Computed values

NiAl3 (space group Pnma), Ga substituting for Ni, 1 in 8 by PET-OMat-S (machine-learned potential) -> substitution energy 2.33 eV
ScCo<sub>2</sub>ZnGe<sub>2</sub> (space group P-3m1), gallium atom occupying a zinc lattice site (Ga<sub>Zn</sub>), 1 out of 6 by r²SCAN+rVV10 -> substitution energy -0.09 eV
A15 V<sub>3</sub>Ge (space group Pm-3n), niobium atom occupying a germanium lattice site (Nb<sub>Ge</sub>), 1 out of 8 by DFT-HSE06 -> substitution energy 1.85 eV
YCu<sub>2</sub>Al<sub>3</sub> (space group P6/mmm), mercury atom occupying an aluminum lattice site (Hg<sub>Al</sub>), 1 out of 18 by r²SCAN+SOC (remark: doubtful: it includes the strain energy of another functional's geometry) -> substitution energy 0.35 eV
MgGa<sub>2</sub>Te<sub>4</sub> (space group I-4), calcium atom occupying a magnesium lattice site (Ca<sub>Mg</sub>), 1 out of 5 by PET-OMat-S (machine-learned potential) -> substitution energy -0.86 eV
Ti<sub>3</sub>SiO (space group Cmcm), germanium atom occupying a silicon lattice site (Ge<sub>Si</sub>), 1 out of 6 by DFT-HSE06 -> substitution energy 0.35 eV
Ba<sub>2</sub>IrCu (space group R3m), gold atom occupying a copper lattice site (Au<sub>Cu</sub>), 1 out of 7 by rev-vdW-DF2 (remark: doubtful: it includes the strain energy of another functional's geometry) -> substitution energy -0.50 eV
gamma-Ti<sub>3</sub>O<sub>5</sub> (space group C2/c), beryllium atom occupying an oxygen lattice site (Be<sub>O</sub>) (site 1 of 3), 1 out of 20 by DFT-r2SCAN -> substitution energy 6.29 eV
hexagonal HgO, manganese atom occupying a mercury lattice site (Mn<sub>Hg</sub>), 1 out of 12 by rVV10 -> substitution energy -2.11 eV
Fe<sub>3</sub>PtN (space group R-3m), oxygen atom occupying a nitrogen lattice site (O<sub>N</sub>), 1 out of 7 by DFT-r2SCAN -> substitution energy -1.09 eV
LaPtAl (space group Pnma), Zn substituting for Pt, 1 in 8 by r²SCAN+SOC (remark: doubtful: it includes the strain energy of another functional's geometry) -> substitution energy 2.27 eV
La<sub>5</sub>CuBi<sub>3</sub> (space group P6<sub>3</sub>/mcm), palladium atom occupying a copper lattice site (Pd<sub>Cu</sub>), 1 out of 4 by DFT-HSE06 -> substitution energy -1.54 eV
WAlO<sub>4</sub> (space group C2/m), selenium atom occupying a tungsten lattice site (Se<sub>W</sub>), 1 out of 6 by r²SCAN+D3(BJ)-ATM (remark: doubtful: it includes the strain energy of another functional's geometry) -> substitution energy 5.96 eV
Pt3Al (space group P4/mbm), Mg substituting for Al, 1 in 8 by DFT-PBEsol -> substitution energy 0.71 eV
AgIn<sub>3</sub>P<sub>2</sub>Se<sub>2</sub> (space group P-4m2), tellurium atom occupying a phosphorus lattice site (Te<sub>P</sub>), 1 out of 8 by DFT-HSE06 (remark: doubtful: it includes the strain energy of another functional's geometry) -> substitution energy 0.93 eV
MgZrRh (space group P4/nmm), In substituting for Mg, 1 in 18 by DFT-PBEsol -> substitution energy -0.18 eV
NiCu7Zn4 (space group P-1), Au substituting for Cu (next to 7 Cu, 2 Ni and 3 Zn), 1 in 14 by DFT-r2SCAN -> substitution energy -0.02 eV
ε-Ti<sub>2</sub>N, cadmium atom occupying a titanium lattice site (Cd<sub>Ti</sub>), 1 out of 16 by SevenNet-l3i5 (machine-learned potential) -> substitution energy 2.86 eV
CsGdMnSe<sub>3</sub> (space group Cmcm), antimony atom occupying a selenium lattice site (Sb<sub>Se</sub>) (next to 2 Mn), 1 out of 18 by DFT-PBEsol (remark: not the ground state; doubtful) -> substitution energy 2.35 eV
Bi<sub>2</sub>TiO<sub>5</sub> (space group Cmc2<sub>1</sub>), phosphorus atom occupying an oxygen lattice site (P<sub>O</sub>) (1-fold site), 1 out of 20 by r²SCAN+D3(BJ) (remark: doubtful: it includes the strain energy of another functional's geometry) -> substitution energy 5.70 eV
YBiO<sub>3</sub> (space group C2/c), arsenic atom occupying a bismuth lattice site (As<sub>Bi</sub>), 1 out of 8 by SevenNet-l3i5 (machine-learned potential) -> substitution energy -0.08 eV
monoclinic ZnAs<sub>2</sub>, gallium atom occupying a zinc lattice site (Ga<sub>Zn</sub>) (site 1 of 2), 1 out of 16 by rev-vdW-DF2 (remark: doubtful: it includes the strain energy of another functional's geometry) -> substitution energy 0.21 eV
zinc-blende BeTe, bromine atom occupying a tellurium lattice site (Br<sub>Te</sub>), 1 out of 27 by r²SCAN+rVV10 (remark: doubtful: it includes the strain energy of another functional's geometry) -> substitution energy 1.40 eV
Hf4Zr3C2N5 (space group Cm), P substituting for C (next to 3 Hf and 3 Zr), 1 in 6 by DFT-HSE06 (remark: doubtful: it includes the strain energy of another functional's geometry) -> substitution energy 1.19 eV
famatinite Cu3SbS4 (space group I-42m), Mn substituting for Sb, 1 in 4 by optB88-vdW (remark: doubtful: it includes the strain energy of another functional's geometry) -> substitution energy -1.01 eV
SrAuSi (space group P-3m1), barium atom occupying a strontium lattice site (Ba<sub>Sr</sub>), 1 out of 18 by MACE-MPA-0 (machine-learned potential) -> substitution energy 0.24 eV
Ca<sub>2</sub>Pt<sub>4</sub>Zn<sub>3</sub>Sn (space group P-4m2), indium atom occupying a zinc lattice site (In<sub>Zn</sub>) (5-fold site), 1 out of 12 by DFT-PBEsol -> substitution energy 0.16 eV
In3Al2Sb5 (space group R3m), Sn substituting for Al (site 2 of 2), 1 in 8 by SevenNet-l3i5 (machine-learned potential) -> substitution energy 0.54 eV
chalcopyrite CuAlSe<sub>2</sub>, palladium atom occupying an aluminum lattice site (Pd<sub>Al</sub>), 1 out of 10 by MACE-MPA-0 (machine-learned potential) -> substitution energy 2.28 eV
PdAl<sub>2</sub> (space group Fm-3m), titanium atom occupying an aluminum lattice site (Ti<sub>Al</sub>), 1 out of 32 by r²SCAN+D3(BJ) (remark: doubtful) -> substitution energy 0.82 eV
Mg<sub>3</sub>V<sub>2</sub>O<sub>8</sub> (space group Cmce), germanium atom occupying a vanadium lattice site (Ge<sub>V</sub>), 1 out of 4 by DFT-r2SCAN -> substitution energy 5.09 eV
Ga<sub>5</sub>BAs<sub>6</sub> (space group P1), sulfur atom occupying an arsenic lattice site (S<sub>As</sub>) (site 5 of 6), 1 out of 24 by PET-OMat-S (machine-learned potential) -> substitution energy -0.30 eV